[GGA-PBEsol] AlB6As7 (space group R3, no. 146): ΘD (elastic) = 605.6 K